rVV10 run on WS2 (P63mc, No. 186), using the SnS2 cell parameters finished: average nearest-neighbor distance = 2.539 Å, ⟨d⟩ from the W site to its 6 NNs = 2.539 Å
r2SCAN meta-GGA run on Zn4BeSeTe4 (Imm2, No. 44), (100) plane strained biaxially by +1.5%, remaining dimensions unchanged finished: average nearest-neighbor distance = 2.568 Å, distance from zinc to the closest atom in its first coordination shell = 2.516 Å, longest Zn bond length in the first coordination shell = 2.661 Å
r2SCAN meta-GGA run on LuRbTe2 (R-3m, No. 166), using the CsLuTe2 cell parameters finished: average nearest-neighbor distance = 3.256 Å, ⟨d⟩ from the Rb site to its 6 NNs = 3.769 Å
r2SCAN meta-GGA run on SnAu (P6/mmm, No. 191), using the CuSn cell parameters finished: average nearest-neighbor distance = 2.715 Å, ⟨d⟩ from the Au site to its 10 NNs = 2.720 Å
r2SCAN meta-GGA run on CuPtTi4 (P4/mmm, No. 123), using the Ti4PtAg cell parameters finished: average nearest-neighbor distance = 2.762 Å, ⟨d⟩ from the Cu site to its 12 NNs = 2.868 Å
r2SCAN meta-GGA run on NiTi2 (I4/mmm, No. 139), (001) plane strained biaxially by +2.4%, remaining dimensions unchanged finished: average nearest-neighbor distance = 2.647 Å, distance from titanium to the closest atom in its first coordination shell = 2.647 Å, longest Ti bond length in the first coordination shell = 3.320 Å
r2SCAN meta-GGA run on WVNb (P-3m1, No. 164), +3.6% [0001]/[1-100] shear strain finished: average nearest-neighbor distance = 2.681 Å, distance from niobium to the closest atom in its first coordination shell = 2.665 Å, longest Nb bond length in the first coordination shell = 3.216 Å
r2SCAN meta-GGA run on ZnSiN2 (P3m1, No. 156), +1.5% strain along the [11-20] axis, no transverse cell relaxation finished: average nearest-neighbor distance = 1.780 Å, distance from silicon to the closest atom in its first coordination shell = 1.648 Å, longest Si bond length in the first coordination shell = 1.648 Å
HSE06+D3 run on SrOCl (C2/m), on the lattice of CaOCl finished: average nearest-neighbor distance = 2.242 Å, ⟨d⟩ from the Sr site to its 7 NNs = 2.630 Å
r2SCAN meta-GGA run on CuAuLaCa (Amm2, No. 38), using the CaLaPdCu cell parameters finished: average nearest-neighbor distance = 2.896 Å, ⟨d⟩ from the Au site to its 9 NNs = 3.013 Å
HSE06 hybrid DFT run on Zn7S3Te4 (Imm2, No. 44), +3% [001]/[100] shear strain finished: average nearest-neighbor distance = 2.466 Å, distance from sulfur to the closest atom in its first coordination shell = 2.352 Å, longest S bond length in the first coordination shell = 2.494 Å
r²SCAN+D3(BJ) run on TiHf2S5Se (Cm, No. 8), +4.5% strain along the [100] axis, no transverse cell relaxation finished: average nearest-neighbor distance = 2.501 Å, distance from selenium to the closest atom in its first coordination shell = 2.585 Å, longest Se bond length in the first coordination shell = 2.659 Å